DFT results

r2SCAN+rVV10 on rev-vdW-DF2 geometries predicts that an ordered monolayer of the silanetriol C18H40O3Si (O-H* + R-Si(OH)3 → O-Si(OH)2R* + H2O, R = octadecyl) on β-Si3N4(0001) (6.0 OH/nm², 6.0 NH/nm²) (remark: this kind of calculation missed its lab check; the silanes aren't cross-linked) has a more stable of the coverages 2 and 4 by energy per molecule of 2.00 molecules/nm². DFT-r2SCAN predicts that the Σ21 (541)[-111] symmetric tilt grain boundary in bcc Fe (remark: not checked against measurements; r2SCAN probably overstates its magnetism) has a work of separation per unit area of 3.99 J/m². DFT-HSE06 predicts that a threefold-coordinated Si atom (O_3≡Si•) near the interface of SiO2 on polar 4H-SiC faces (4.6 Å into the amorphous SiO2 from interface 1, the Si face, (0001), of 4H-SiC against SiO2, total charge 0, reaction: Si-H + H′2 → Si-H′ + HH′) (remark: one path at one site in one model; this method missed its lab check) has a ΔE‡ (forward) of 2.85 eV, a reverse barrier of 2.83 eV and an energy of reaction (final minus initial state) of 0.02 eV. RPBE gives an adatom of aluminum on the D022 Al3Ta(101) surface whose top layer is aluminum (ideal surface with the energetically preferred termination) (remark: the same calculation in r2SCAN missed its lab check on pure metals' adatoms; this ideal face wouldn't be stable in equilibrium) a migration energy Em for motion along [010] of 0.75 eV and a migration barrier perpendicular to [010] of 1.13 eV. r2SCAN+rVV10 gives polar orthorhombic (Pca21) Hf0.5Zr0.5O2 with Gd on 6.25% of the cation sites, Sc on 6.25% of the cation sites and compensating vacancies on 3.12% of the O sites (stress-free, one quasi-random Hf14Zr14Gd2Sc2O62 cell) (remark: not checked against measurements; the polar phase is strongly distorted) an ε∞ (mean) of 4.79. DFT-r2SCAN predicts that a hydrogen interstitial in baddeleyite (ZrO2) (charge +1, C1 symmetry, local vibrational mode: the highest of 2, mainly a stretch of O-H) (remark: the neighbours' giving way would lower it by roughly 2%) has a single-mode anharmonic fundamental ν01 of 3320 cm-1, a ν_anh(0→2) of 6439 cm-1, an anharmonically corrected fundamental band position after H-to-D exchange of 2453 cm-1, a frequency ratio r = ω_H/ωD including anharmonicity of 1.353 and an anharmonic frequency shift relative to the harmonic value of -5.5 %. DFT-r2SCAN predicts that N occupying the oxygen site in underdense a-InGaZnO4 (ρ = 5.24 g cm⁻³) (O site, d(O–Ga) = 1.86, 1.90 Å and d(O–Zn) = 2.03, 2.27 Å in the pristine structure) (remark: a learned potential made the glass; not checked against measurements, and a related check on crystals missed; a single hole may be bound too weakly; one site in one model) has a (0/-) level's depth below the conduction band minimum of 1.00 eV and an acceptor ionization energy (0/-) of 0.34 eV. HSE06 on r2SCAN+rVV10 geometries predicts that 2H-MoSe2 (P63/mmc) with Ta on 4.17% of the Mo sites (6.7×10²⁰ cm⁻³) (bulk layered crystal, periodic array of neutral dopants, at the undoped r2SCAN+rVV10 lattice, no spin-orbit coupling) (remark: this method missed its lab check; the sampled k-points may miss some valleys) has an optical (conductivity) effective mass of holes of 0.942 m_0 and an intraband plasma frequency of 0.992 eV. B2GP-PLYP-D3(BJ)//ωB97X-D3(BJ) predicts that gaseous CuF(dmap) (name: (1-dimethylamino-2-propoxo)fluorocopper) (remark: not checked against measurements; the double hybrid and the other functionals disagree) has a vertical electron affinity (VEA) of 1.79 eV and a VDE of the anion of 3.20 eV. DFT-r2SCAN gives a Ga atom (bonded to 5 O; 3.17 Å from the defect) at interstitial H (charge +1; as a hydroxyl; nearest metals Ga at 2.4 Å, Ga at 2.4 Å, Ga at 2.7 Å, Ga at 2.8 Å and Ga at 3.2 Å) in amorphous In-Ga-Zn oxide (In:Ga:Zn = 1:2:1) (remark: not checked against measurements; a learned potential made the glass; includes a lasting rearrangement of the glass; without the cell's charged background, about 0.2 eV higher per unit of positive charge; with the core hole its sign may differ) an initial-state contribution to the Ga 1s binding energy shift from the average over Ga atoms in the defect-free film of 0.17 eV and a Ga 1s BE shift (initial state only, same atom, defective minus pristine) of 0.37 eV. rev-vdW-DF2 with spin-orbit coupling predicts that an R-type BN homobilayer with Ab Bc stacking (compressed along the stacking direction at 4 GPa, stacking written bottom first, anions in caps) (remark: not checked against measurements) has a ΔV (electrostatic potential averaged over atomic sites, top layer − bottom layer) of 236.4 mV. DFT-r2SCAN predicts that a Ga atom (bonded to 4 O; 3.66 Å from the defect) at an O vacancy holding two H (charge +2; as one H on metal and a hydroxyl; the missing O was bonded to 2 In, 1 Ga and 1 Zn; nearest metals In at 1.6 Å, Ga at 2.4 Å, In at 2.5 Å, Zn at 2.8 Å and In at 3.7 Å) in amorphous InGaZnO_x (In/Ga/Zn molar ratio 4/1/1) (remark: such values missed their lab check; a learned potential made the glass; the sign means little, as η is near 1) has a ⁷¹Ga quadrupole coupling C_Q (eQV_zz/h) of 10.7 MHz and an EFG asymmetry parameter η of 0.90. DFT-HSE06 gives free-standing 2H-MoS2 monolayer with an adsorbed Ti atom (remark: such sites, shapes and spins missed their lab check) a Ti atom height h relative to the outer atomic plane of the sheet at charge +1 of 1.51 Å, a Bader (QTAIM) charge of the Ti atom, q = +1 of 1.26 e, a total magnetic moment (spin only) in charge state 0 of 0.0 μ_B, a nearest-neighbor Ti–S distance in charge state 0 of 2.11 Å and a Bader (QTAIM) charge of the Ti atom, q = 0 of 1.48 e. rev-vdW-DF2 with spin-orbit coupling predicts that untwisted double-layer MoSe2 with staggered AbA BcB stacking order (-4% in-plane biaxial strain, sites labeled bottom to top, uppercase for anions and lowercase for cations) (remark: not checked against measurements) has a valence band maximum at the K point with respect to the top-surface vacuum level of -5.281 eV, a contribution of layer 1 from the bottom to the valence band maximum of 1 %, a contribution of layer 2 from the bottom to the valence band maximum of 99 %, a conduction band minimum at 0.56 of the way along Γ–K relative to the top vacuum level of -4.267 eV, a layer-resolved CBM weight (layer 1, numbered bottom to top) of 55 % and a layer-resolved CBM weight (layer 2, numbered bottom to top) of 45 %. r2SCAN-D4//ωB97X-D3(BJ) predicts that the gas-phase dissociative electron attachment e⁻ + CO(OH)2 → HOCO2 + H⁻ (parent molecule: carbonic acid) (remark: not checked against measurements) has a thermodynamic threshold (T = 0 K) of 3.59 eV. a collision-limit estimate on PBE0-D3(BJ) gives the gas-phase reaction InHI2 → InI2 + H (remark: not checked against measurements) a maximum possible log10 k∞ at 200 °C, k∞ in s⁻¹ of -11.2, a maximum possible log10 k∞ at 300 °C, k∞ in s⁻¹ of -6.3 and a maximum possible log10 k∞ at 400 °C, k∞ in s⁻¹ of -2.9.